{"compound": "B2 PdAl", "experiment": "PdAl (phase not stated): formation enthalpy = -185 kJ/mol", "method": "DFT-r2SCAN", "energy of formation [eV/atom]": -0.90}
{"compound": "ZrCu6Al", "space_group": "P4/mmm", "method": "MACE-MPA-0 (machine-learned potential)", "energy of formation [eV/atom]": -0.08}